According to HSE06, La3Pd4Hg4 in Immm, no. 71 has a computed energy gap of 0.00 eV.

At the PBEsol level, HfCuSn in P6_3/mmc, no. 194 (remark: doubtful: the k-mesh, or the interpolation on it, may be too coarse) shows a mean density of states in a window of roughly ±0.2 eV centred on EF of 0.347 states/eV per atom.